| compound | space group | case | functional | remark | result |
|---|---|---|---|---|---|
| La8AgCu2 | #12 | (110) surface plane, 14.8 Å thick film | HISS | - | DOS within ~0.2 eV of E_F 0.888 states/eV per atom |
| Au2Ag3 | - | slab cut parallel to the (0001) plane, parent-cubic {111} orientation, thickness of about 12 Å, with replacement of the outermost silver by copper | DFT (r2SCAN) | - | DOS within ~0.2 eV of E_F 0.295 states/eV per atom |
| Nb2C | #62 | (010) surface plane, 6.1 Å thick film | DFT (PBEsol) | - | DOS within ~0.2 eV of E_F 0.842 states/eV per atom |
| Mg4IrPtAl2 | #187 | (11-20) surface plane, 6.5 Å thick film | hybrid DFT (HSE06) | doubtful | DOS within ~0.2 eV of E_F 0.402 states/eV per atom |
| NbNi4P2 | #136 | (001) surface plane, 5.3 Å thick film | DFT (PBEsol) | - | DOS within ~0.2 eV of E_F 0.886 states/eV per atom |
| Ru2CoAl2 | #139 | (001) surface plane, 14.0 Å thick film | DFT-LDA | - | DOS within ~0.2 eV of E_F 0.966 states/eV per atom; electron spin polarization in an energy window around E_F -18.57 %; maximum local spin moment 1.729 μB; MAE per atom (> 0 for easy axis) 0.046 meV atom⁻¹; MAE per unit area of the film (positive for easy axis) 0.809 mJ/m²; element-resolved orbital moment for the most magnetic element 0.097 μB |
| Co4PdAl5 | #123 | (101) surface plane, 5.5 Å thick film | hybrid DFT (HSE06) | - | DOS within ~0.2 eV of E_F 0.249 states/eV per atom; electron spin polarization in an energy window around E_F -4.40 %; maximum local spin moment 1.839 μB |
| ScV2 | #139 | (110) surface plane, 4.5 Å thick film | hybrid DFT (HSE06) | - | DOS within ~0.2 eV of E_F 1.162 states/eV per atom |
| PdAu2Sn2Sb2 | #12 | (110) surface plane, 11.9 Å thick film | MVS | - | DOS within ~0.2 eV of E_F 0.349 states/eV per atom |
| Mg3La | #194 | (0001) surface plane, 10.5 Å thick film | hybrid DFT (HSE06) | doubtful | DOS within ~0.2 eV of E_F 0.664 states/eV per atom |
| LaPt2Zn4 | #136 | (001) surface plane, 10.5 Å thick film | DFT (PBEsol) | doubtful | DOS within ~0.2 eV of E_F 0.526 states/eV per atom |
| Co3Ag2Al | #12 | (100) surface plane, 16.2 Å thick film | SOGGA | doubtful: the cells may differ in a second way, such as a distortion that only some of them made, so their differences needn't come from the stated change | DOS within ~0.2 eV of E_F 0.932 states/eV per atom; electron spin polarization in an energy window around E_F -62.58 % |
| BaAuGa2 | - | (11-20) film, about 9 Å thick (on the ordered crystal's own axes), with Al for the outermost Ga | DFT (PBEsol) | - | DOS within ~0.2 eV of E_F 0.592 states/eV per atom |
| WSb2S | #12 | - | vdW-DF3-opt1 | - | DOS within ~0.2 eV of E_F 0.166 states/eV per atom |
| Pt3Zn2 | P4/mmm | (110) surface, 6.0 Å film | DFT (r2SCAN) | doubtful | DOS within ~0.2 eV of E_F 0.540 states/eV per atom |
| La6GeSe5 | #12 | (010) surface plane, 12.8 Å thick film | hybrid DFT (HSE06) | - | DOS within ~0.2 eV of E_F 0.469 states/eV per atom |
| AuZn2Ga | - | (110) film, about 7 Å thick, with Ag for the outermost Au | DFT (PBEsol) | - | DOS within ~0.2 eV of E_F 0.287 states/eV per atom |
| Hf6FeNi | #139 | (100) surface plane, 11.2 Å thick film | hybrid DFT (HSE06) | - | DOS within ~0.2 eV of E_F 0.686 states/eV per atom |
| SrPd2GaSi | P4/nmm | (100) surface, 6.4 Å film | HSE03 | - | DOS within ~0.2 eV of E_F 0.480 states/eV per atom |
| La4PdAg3 | #123 | (110) surface plane, 7.9 Å thick film | r2SCAN+rVV10 | - | DOS within ~0.2 eV of E_F 1.000 states/eV per atom |
| Hf2TiNbN4 | #160 | - | DFT (PBEsol) | - | DOS within ~0.2 eV of E_F 0.345 states/eV per atom |
| UCu2Si2 | #139 | (100) surface plane, 5.8 Å thick film | DFT (r2SCAN) | - | DOS within ~0.2 eV of E_F 0.662 states/eV per atom; electron spin polarization in an energy window around E_F 35.69 % |
| BaIr4Ge6 | #121 | (001) surface plane, 9.0 Å thick film | r2SCAN+rVV10+SOC | - | DOS within ~0.2 eV of E_F 0.404 states/eV per atom |
| CeRh2Sn2 | #129 | - | DFT (PBEsol) | - | DOS within ~0.2 eV of E_F 1.707 states/eV per atom; electron spin polarization in an energy window around E_F 57.86 %; maximum local spin moment 0.666 μB |
| TiIrAu | - | slab cut parallel to the (100) plane, approximately 13 Å thick, indexed in the ordered unit cell, with Pt on the outermost Au sites | DFT (r2SCAN) | doubtful | DOS within ~0.2 eV of E_F 0.760 states/eV per atom |
| ZrRu2Si2 | #139 | (100) surface plane, 4.1 Å thick film | r2SCAN+SOC | - | DOS within ~0.2 eV of E_F 0.981 states/eV per atom |
| Pd | - | (111) surface plane, 4.5 Å thick film | DFT (PBEsol) | - | DOS within ~0.2 eV of E_F 2.409 states/eV per atom |
| ScAgGa | #71 | (100) surface plane, 6.7 Å thick film | hybrid DFT (HSE06) | - | DOS within ~0.2 eV of E_F 0.699 states/eV per atom |
| Ta4NbW | #123 | (110) surface plane, 6.9 Å thick film | r2SCAN+SOC | - | DOS within ~0.2 eV of E_F 1.070 states/eV per atom |
| CoPdNi | C2/m | - | DFT (PBEsol) | - | DOS within ~0.2 eV of E_F 0.938 states/eV per atom; electron spin polarization in an energy window around E_F -69.61 %; maximum local spin moment 1.887 μB |
| RuIr5Ga4 | P4/mmm | (110) surface, 8.0 Å film | DFT (PBEsol) | - | DOS within ~0.2 eV of E_F 0.637 states/eV per atom |
| Hf3Pd2NiGaAl2 | #38 | (010) surface plane, 12.2 Å thick film | DFT (r2SCAN) | - | DOS within ~0.2 eV of E_F 0.569 states/eV per atom |